Computed values

vdW-DF3-opt1 gives tetragonal In<sub>8</sub>N<sub>3</sub>As<sub>5</sub> (space group I-4m2, tetragonal) a near-Fermi-level density of states (DOS, window half-width ≈ 0.4 eV) of 0.240 states/eV per atom.
r²SCAN gives indium on the silicon site (InSi) in tetragonal Nb<sub>4</sub>ZnSi (space group P4/mcc, tetragonal) (1 out of 4) a near-Fermi-level density of states (DOS, window half-width ≈ 0.4 eV) of 0.665 states/eV per atom.
GGA-PBEsol predicts that tetragonal Nb<sub>3</sub>Co<sub>2</sub>Cu (space group P4/mmm, tetragonal) has a near-Fermi-level density of states (DOS, window half-width ≈ 0.4 eV) of 1.026 states/eV per atom.
HSEsol gives zinc on the indium site (ZnIn) in orthorhombic PdAu<sub>5</sub>In<sub>2</sub> (space group Pbam, orthorhombic) (6.25% Zn-doped) a near-Fermi-level density of states (DOS, window half-width ≈ 0.4 eV) of 0.264 states/eV per atom.
GAM predicts that rock salt indium phosphide (space group Fm-3m, cubic) (remark: doubtful) has a near-Fermi-level density of states (DOS, window half-width ≈ 0.4 eV) of 0.439 states/eV per atom.
optB88-vdW gives tantalum on the titanium site (TaTi) in tetragonal TiRh<sub>4</sub>Zn<sub>2</sub>Al (space group P4/mmm, tetragonal) (1 out of 4) a near-Fermi-level density of states (DOS, window half-width ≈ 0.4 eV) of 0.234 states/eV per atom.
GGA-PBEsol gives neutral interstitial nitrogen (N<sub>i</sub>) in hexagonal Pt<sub>2</sub>SnBi (space group P-6m2, hexagonal) (32 atoms per supercell) a near-Fermi-level density of states (DOS, window half-width ≈ 0.4 eV) of 0.411 states/eV per atom.
GGA-PBEsol gives Mn2Sn3Pb (space group Fmm2) a near-Fermi-level density of states (DOS, window half-width ≈ 0.4 eV) of 0.655 states/eV per atom, a degree of spin polarisation around E<sub>F</sub> of -22.46 %, a maximum local spin moment of 2.402 μB and an excess enthalpy over a mechanical mixture of I4/mcm MnSn<sub>2</sub> and I4/mcm MnPb<sub>2</sub> of 24.80 meV/atom.
BLYP predicts that the neutral scandium vacancy (VSc) in tetragonal Sc<sub>2</sub>TiZnN (space group P4/mmm, tetragonal) (30 atoms per supercell) has a near-Fermi-level density of states (DOS, window half-width ≈ 0.4 eV) of 0.776 states/eV per atom.
DFT-LDA predicts that Bi substituting for Ge in SnPtGe (space group F-43m) (1 in 8) has a near-Fermi-level density of states (DOS, window half-width ≈ 0.4 eV) of 0.434 states/eV per atom.
GGA-PBEsol gives Ag2Sn2Si3GeTe8 (space group C2/m) a near-Fermi-level density of states (DOS, window half-width ≈ 0.4 eV) of 0.327 states/eV per atom and an excess enthalpy over a mechanical mixture of P2/m AgSnGe<sub>2</sub>Te<sub>4</sub> and P2/m AgSnSi<sub>2</sub>Te<sub>4</sub> of 3.294 meV/atom.
GGA-PBEsol predicts that V6WGe (space group Pm-3) has a near-Fermi-level density of states (DOS, window half-width ≈ 0.4 eV) of 0.926 states/eV per atom.